crystal; symmetry; method; ΔHf [eV atom⁻¹]
monoclinic AuITe; P2₁/c; rVV10; -0.09